crystal	case	theory	effective coordination number of silicon	mean bond length at Si sites [Å]	effective coordination number of zirconium	mean bond length at Zr sites [Å]	effective coordination number of titanium	mean bond length at Ti sites [Å]
antipolar orthorhombic (Pbca) ZrO2 co-doped with 3.12 cat.% Si and 3.12 cat.% Ti	fully relaxed, single Zr30SiTiO64 SQS	r²SCAN+rVV10	4.7	1.765	6.8	2.146	6.2	2.034